ordered InSbTe$_{1.5}$Se$_{1.5}$ in Pm, #6 by PET-MAD-S 1.6 (machine-learned potential) (remark: doubtful: it includes the strain energy of another functional's geometry) → mixing enthalpy with respect to R3m InSbTe$_{3}$ and R3m InSbSe$_{3}$ 9.126 meV atom⁻¹